When tetragonal Ba₂AlO₄ (I4/mmm, No. 139) is calculated with PET-OMAD-S (machine-learned potential), the bulk modulus is 101 GPa.